r2SCAN meta-GGA gives Ag6VF12 in R-3 (remark: the magnetic order is undecided) a net moment of 0.05 μB per atom.

r2SCAN meta-GGA gives Al6PtTb2Si4 in #166 (remark: 4f moments left out) a net moment of 0.00 μB per atom.

rev-vdW-DF2 predicts that Al3AuNb2 in #194 has a net moment of 0.00 μB per atom.

r2SCAN meta-GGA predicts that Zn3Ni13 in #38 has a net moment of 0.45 μB per atom.

r2SCAN+rVV10 predicts that AgGe2Te3 in #12 has a net moment of 0.00 μB per atom.

r2SCAN meta-GGA gives Ga7PdCa2 in #115 a net moment of 0.00 μB per atom.

r2SCAN+rVV10 predicts that Nb4SiSb2 in #140 has a net moment of 0.00 μB per atom.

r2SCAN meta-GGA predicts that BaIn2P2 in P21/m has a net moment of 0.00 μB per atom.

r2SCAN+rVV10 gives thallium tantalum selenide in #217 a net moment of 0.00 μB per atom.

r2SCAN meta-GGA gives Hf3CN2 in #71 a net moment of 0.00 μB per atom.

r2SCAN+U predicts that W2GdTlO8 in #15 (remark: the magnetic order is undecided) has a net moment of 0.00 μB per atom.

HSEsol predicts that Ba4SbCl5 in #71 has a net moment of 0.00 μB per atom.

r2SCAN meta-GGA predicts that ZnCu2SiSe3S in #1 has a net moment of 0.00 μB per atom.

r2SCAN+rVV10 gives Zr6AlN4 in #63 a net moment of 0.00 μB per atom.

r2SCAN+rVV10 gives kyanite (Al2SiO5) in #2 a net moment of 0.00 μB per atom.

r2SCAN meta-GGA predicts that Hf2AsTe2 in #166 has a net moment of 0.00 μB per atom.

HSE06 hybrid DFT gives CdCu2GeSe3S in #8 a net moment of 0.00 μB per atom.

r2SCAN meta-GGA predicts that strontium metagermanate in #14 has a net moment of 0.00 μB per atom.

HSE06 hybrid DFT gives ZnMg8N6 in #193 a net moment of 0.00 μB per atom.

r2SCAN meta-GGA predicts that D022 Ni3V has a net moment of 0.00 μB per atom.

DFT (PBEsol) predicts that CrB-type GaLa in #63 has a net moment of 0.00 μB per atom.

r2SCAN+rVV10 predicts that MgGeP2 in I-42d has a net moment of 0.00 μB per atom.

r2SCAN+rVV10 gives cubic zirconium oxide sulfide a net moment of 0.00 μB per atom.

HSE06 hybrid DFT gives BiKO2 in #15 a net moment of 0.00 μB per atom.